First-principles data

Task: estimate the r2SCAN result for SrMgZn (No. 129).
Answer: R(450 nm) 57 %, R(550 nm) 70 %, R(633 nm) 71 % and R(650 nm) 73 %

Task: estimate the r2SCAN result for Gd-155 Moessbauer spectrometry of Gd₃NCl₆ (No. 2).
Answer: mean isomer shift δ with respect to a source in SmPd₃ 0.58 mm/s

Q: What does r2SCAN give for ZrMn₂Ni₉ (No. 123)?
A: The density of states at the Fermi level is 0.53 per eV per atom.

Task: estimate the r2SCAN result for Ti₄InSiN₂ (No. 187).
Answer: occupation n_3p per Si atom 2.9, centroid of the occupied Si 3p PDOS (EF = 0) -3.70 eV, occupation n_2p per N atom 4.1 and centroid of the occupied N 2p PDOS (EF = 0) -5.70 eV

Q: What does r²SCAN+rVV10 give for Ge₃AsTe₄ (No. 44)?
A: The occupation n_4p per As atom is 3.2, the centroid of the occupied As 4p PDOS (EF = 0) is -3.65 eV, the occupation n_5s per Te atom is 1.8, the centroid of the occupied Te 5s PDOS (EF = 0) is -11.84 eV, the occupation n_5p per Te atom is 4.0 and the centroid of the occupied Te 5p PDOS (EF = 0) is -3.60 eV.

Task: estimate the r2SCAN result for VRhGa (P-62m).
Answer: enthalpy of formation -0.5 eV atom⁻¹

Task: estimate the r2SCAN result for LaMg2Ga6 (P6/mmm).
Answer: ⟨q_Bader⟩(La) 1.39 e, ⟨q_Bader⟩(Mg) 1.54 e and ⟨q_Bader⟩(Ga) -0.74 e

Task: estimate the r2SCAN result for TiIr₄Zn₂Ge (No. 123).
Answer: magnitude of CQ(Ge) 3.01 MHz and highest pure quadrupole resonance frequency of germanium 0.501 MHz

Q: What does r2SCAN give for U2N3 (Ia-3)?
A: The plasma energy ħω_p is 0.49 eV, the vF,rms is 0.43 ×10⁵ m/s, the ρλ is 95.6 ×10⁻¹⁶ Ω m² and the spin polarization of the current is 100 %.

Q: What does r²SCAN+rVV10 give for Al2Si2O5(OH)4 (Cc)?
A: The effective hole mass for density of states calculations is 17 m₀, the NV (300 K) is 1.8e+21 per cm³ and the energy separation ΔE to the next valence band is 0.00 eV.

Task: estimate the r²SCAN+rVV10 result for Fr2NbBr4Cl2 (I4/mmm).
Answer: AFM–PM transition temperature TN 6.6 K, TMF 16 K, Curie–Weiss θ -15 K, energy span of the magnon dispersion 8.4 meV and max. magnon speed 6.8 km/s

Q: What does r2SCAN give for Rb2CeAc2O6 (C2/m)?
A: The effective mass of holes at 17° to the a-axis is 1.1 m₀, the hole mass along the b-axis is 4.9 m₀ and the hole effective mass at 17° from the normal to the ab plane is 8.3 m₀.

Task: estimate the r²SCAN+U+rVV10 result for AgNiF₂ (No. 166).
Answer: principal component of the electric field gradient at the silver site 3.75 ×10²¹ V/m², EFG asymmetry (Ag) 0.00, principal component of the electric field gradient at the nickel site 0.29 ×10²¹ V/m², EFG asymmetry (Ni) 0.00, magnitude of CQ(Ni) 1.12 MHz and highest pure quadrupole resonance frequency of nickel 0.560 MHz

Task: estimate the r2SCAN result for Sc₄RuAl (No. 15).
Answer: average Bader volume of Sc 15.1 Å^3, average Bader volume of Ru 30.4 Å^3 and average Bader volume of Al 39.8 Å^3

Task: estimate the r2SCAN result for Na₃Sc₂TcO₆ (No. 12).
Answer: energy separation to the next valence band of the same spin 0.70 eV

Task: estimate the r2SCAN result for K₂PdS₂ (No. 71).
Answer: modulus of elasticity in shear 20.0 GPa, Young's modulus 51.1 GPa, lateral contraction ratio ν 0.28, theoretical density 3.42 g/cc, B 36.4 GPa and universal anisotropy 1.2

Q: What does r2SCAN give for ordered RhGa₀.₅Al₀.₅ (No. 123)?
A: The free-carrier plasma energy without interband screening is 4.93 eV, the smallest principal Drude plasma energy ħω_p is 4.62 eV, the first (lowest) plasmon energy is 19.74 eV, the αs (opaque sample) is 49 %, the luminous transmittance of a 10 nm thick film is 33 % and the spectral extent of optical hyperbolicity is 0.00 eV.

Q: What does r2SCAN give for Ba₂LaRh (No. 160)?
A: The interband ε2 averaged over 800–2500 nm is 25.

Task: estimate the r2SCAN result for Ti4NiInN2 (P-6m2).
Answer: average Bader volume of Ti 9.8 Å^3, average Bader volume of Ni 18.5 Å^3, average Bader volume of In 23.7 Å^3 and average Bader volume of N 11.4 Å^3

Q: What does r2SCAN give for LaAu₃F₁₂ (No. 167)?
A: The bandgap (r2SCAN, SOC not included) is 2.82 eV.

Q: What does r2SCAN give for Pt₅CdP (No. 123)?
A: The CIELAB lightness L* is 83, the CIE a* is -1, the b* is 1 and the C* is 2.

Task: estimate the HSE06 result for Cs4BeSb2 (R-3m).
Answer: calculated smallest valence-to-conduction band separation at the same k-point 1.92 eV, calculated electronic band gap Eg with SOC included 1.69 eV and calculated smallest direct gap including spin–orbit coupling (SOC) 1.75 eV

Task: estimate the r2SCAN result for Ca₃Mg₄ (No. 139).
Answer: bulk modulus B0 27 GPa

Q: What does r2SCAN give for La₂O₃ (No. 167)?
A: The bulk/shear modulus ratio is 2.55, the vl is 5.13 km/s, the vt is 2.60 km/s, the mean sound velocity vm is 2.92 km/s, the Debye temperature (ΘD) is 334 K and the minimum lattice thermal conductivity κ_min is 0.85 W m⁻¹ K⁻¹.
When La2O3 (P-3m1) is measured, the Debye temperature is 433 K.

Q: What does r2SCAN give for ZrPdZn2 (P21/m)?
A: The 400–700 nm absorption cross section per volume of a sphere in water in the small-particle limit is 17 μm²/μm³ and the 700–1350 nm absorption cross section per volume of a sphere in water in the small-particle limit is 5.7 μm²/μm³.

Task: estimate the r2SCAN result for Pd₄Au₃Al₂ (No. 12).
Answer: CIELAB lightness L* 81, CIE a* 0.00, b* 9 and C* 9

Task: estimate the r²SCAN+U result for NaCu₂O₂ (No. 62).
Answer: enthalpy of formation -1.1 eV atom⁻¹

Task: estimate the r2SCAN result for Ca3AuIn3Sn2 (P-62m).
Answer: density of states at the Fermi energy including spin-orbit interaction 0.19 per eV per atom

Task: estimate the r2SCAN result for Y₂MgPt₄Ga₃ (No. 115).
Answer: (ρλ)_max (worst transport axis) 22.3 ×10⁻¹⁶ Ω m²

Q: What does r²SCAN+rVV10 give for ZnV₂O₂F₈ (No. 2)?
A: The average Bader volume of Zn is 8.3 Å^3, the average Bader volume of V is 6.4 Å^3, the average Bader volume of O is 17.6 Å^3 and the average Bader volume of F is 13.5 Å^3.

Q: What does HSE06 give for Sr₂YReO₆ double perovskite?
A: The calculated Eg is 1.4 eV.

Q: What does r2SCAN give for LaAu₄Ge₂ (No. 136)?
A: The free-carrier plasma energy without interband screening is 3.79 eV, the smallest principal Drude plasma energy ħω_p is 3.58 eV, the first (lowest) plasmon energy is 12.55 eV, the Q_LSP (−ε′/ε″) at 633 nm is 0.12, the αs (opaque sample) is 40 % and the luminous transmittance of a 10 nm thick film is 20 %.